Simulation summary

substitutional W on the Si site near the Si$_3$N$_4$ surface covered with SiO$_2$, at a depth of 1.2 Å in amorphous SiO$_2$ from interface 2, with 1 N and 3 O nearest neighbors by DFT-r2SCAN (remark: one site in one model; includes a wider rearrangement of the stack; not converged with the cell's size; the same calculation in HSE06 missed its lab check) => trap energy E$_T$ − E$_V$ for the 0/-2 transition, with respect to the a-Si$_3$N$_4$ valence band 2.72 eV
H_i near the a-Al$_2$O$_3$/a-Si$_3$N$_4$ interface, 2.3 Å inside a-Si$_3$N$_4$ from interface 2, coordinated by 1 N (q = +1) or 1 Si (q = -1) by TASK (remark: one site in one model; the same calculation in HSE06 missed its lab check) => trap energy E$_T$ − E$_V$ for the +1/-1 transition, with respect to the a-Si$_3$N$_4$ valence band 1.83 eV